compound & case & functional & remark & quadrupole coupling C_Q of ¹⁷O [MHz] \\
\hline
amorphous InGaZnO4 of low density (5.24 g/cm³) & O atom (bonded to 1 In, 1 Ga and 1 Zn; to 2 In, 1 Ga and 1 Zn without the defect; 2.65 Å from the defect) at interstitial H (charge +1; as a hydroxyl; nearest metals Zn at 2.5 Å, Zn at 2.6 Å, Zn at 2.6 Å, In at 2.7 Å and In at 3.2 Å) & HSE06 on r2SCAN geometries & such values missed their lab check; a learned potential made the glass; includes a lasting rearrangement of the glass & 4.99 \\